Calculated properties

r2SCAN (VASP, relaxed, arrangements: 3, repeats: 1x2x1, spin orbit: False) gives arsenic diffusion via Si⁰–Si²⁺–O at the -1.2% strained Si(001)/SiO2 interface (model A, entry 32, d(Si–Si) = 2.36 Å, ∠Si–O–Si = 142°) a reaction energy of the hop of 0.210 eV.
HSE06 predicts that Ge migration along the O-Si⁴⁺-O path at the Si(110)/SiO2 interface (model D, around site 25, Si-O-Si angles 141° and 127°) has a reaction energy of the hop of 1.21 eV.